Computed values

EAM (force field) gives Co8NiPd [Pmmn, No. 59] (2 + 2 superlattice) an incompressibility of 175 GPa.
DFT-LDA predicts that C6MoSi3VW [P3m1, No. 156] (1 + 1 superlattice) has a density of states within about 0.4 eV of the Fermi energy of 0.444 states/eV per atom.
PET-OMat-S (machine-learned potential) gives AlGaGeLaZn [P4mm, No. 99] (2 + 2 superlattice) a volume per atom of 20.4 Å³/atom.
HSEsol gives InNbO4 [P21212, No. 18] a calculated bandgap energy of 3.75 eV.
SCAN+rVV10 predicts that Ag2PdSe [Cmcm, No. 63] has a density of states within about 0.4 eV of the Fermi energy of 0.151 states/eV per atom.
r2SCAN meta-GGA predicts that AgCoCuSn [Pmmm, No. 47] has a volume per atom of 14.8 Å³/atom.
PET-OMAD-S (machine-learned potential) gives NaAgCdS2 [P3m1] a Voigt–Reuss–Hill shear modulus of 14.73 GPa, a Young's modulus (Voigt–Reuss–Hill average) of 39.06 GPa, a c11 of 76.82 GPa, a c12 of 39.50 GPa, a c13 of 19.30 GPa and a c33 of 45.80 GPa.
rMS-RPBEl predicts that Sn3Se [Pmm2] has a density of states within about 0.4 eV of the Fermi energy of 0.441 states/eV per atom.
TM predicts that Pb3SSeSnTe2 [Cm, No. 8] (1 + 1 superlattice) has a strong optical absorption onset E_onset at 10 μm⁻¹ of 1.156 eV, a reflectance (589 nm) of 58.40 %, an optical constant n at 589 nm of 5.903, an optical extinction coefficient at a wavelength of 589 nm of 3.019, an optical constant n at 193 nm of 1.032 and an optical extinction coefficient at a wavelength of 193 nm of 1.757.
SG4 predicts that PbMgSeTe [P63mc] (remark: doubtful) has an electron band mass of 0.31 m_0.
r2SCAN meta-GGA gives Ag2In [Cmcm, No. 63] a cell length a of 9.009 angstrom, a b of 5.239 angstrom, a c of 4.811 angstrom, a density ρ of 9.669 g cm⁻³, a mean nearest-neighbor separation of 2.926 angstrom and an average nearest-neighbor distance around In (CN = 12) of 3.008 angstrom.
BEEF-vdW predicts that Nb2Pd3Pt3 [Pmmm] (1 + 1 superlattice) (remark: doubtful: it includes the strain energy of another functional's geometry) has a formation energy of -0.51 eV per atom.
r2SCAN meta-GGA predicts that Al2Ca2Ga2GeSn [Cmmm, No. 65] (1 + 1 superlattice) has an average nearest-neighbor distance around Al (CN = 12) of 3.100 angstrom.
SevenNet-0 (machine-learned potential) predicts that CuHg2GaS4 [I-42m] has a c44 of 27.29 GPa, a maximum phonon frequency at Γ (simulation cell) of 294.3 cm⁻¹, a Poisson's ratio ν_H in the Hill approximation of 0.351, an isotropic aggregate V_P of 3.751 km s⁻¹, a polycrystalline shear wave velocity of 1.798 km s⁻¹ and a θ_D from the mean sound velocity of 212.4 K.
DFT (PBEsol) gives Cu3NiPd2Pt2 [P4mm, No. 99] (1 + 1 superlattice) a formation energy of -0.08 eV per atom.
HSE06 hybrid DFT gives LaYTa2O8 [Cm] (2 + 2 superlattice) a volume per atom of 13.4 Å³/atom.
MS2 gives As2Fe3HfTi [R3m, No. 160] (1 + 1 superlattice) (remark: doubtful: it includes the strain energy of another functional's geometry) a formation energy of -0.51 eV per atom.
r2SCAN meta-GGA predicts that Co3Ir4Ni3 [Pmmn, No. 59] (2 + 2 superlattice) (remark: doubtful) has a total magnetic moment per atom of 0.90 Bohr magnetons per atom.
r2SCAN meta-GGA gives L12 Co3Nb [Pm-3m, No. 221] a volume per atom of 11.7 Å³/atom.
MACE-MPA-0 (machine-learned potential) predicts that Al3CoNi2PtRu [R3m, No. 160] (1 + 1 superlattice) has an incompressibility of 184 GPa.
MS2 gives IrNbSi [F-43m, No. 216] (remark: doubtful) a hole conductivity effective mass (directional harmonic mean) of 0.408 m_0.
PBEsol+DMFT gives Ir2Co3Ni3 [Pmm2] (1 + 1 superlattice) a largest long-lived d-shell local moment in the paramagnetic state of 0.943 μ_B, a largest instantaneous d-shell magnetic moment of 1.679 μ_B and a QP mass enhancement of 2.145.
r2SCAN meta-GGA gives AsDy2O8V [I-4m2, No. 119] (1 + 1 superlattice) a maximum site-projected spin moment of 4.922 μ_B.
DFT-LDA gives MnCdSe2 [P-3m1] (1 + 1 superlattice) a total magnetic moment per atom of 1.20 Bohr magnetons per atom.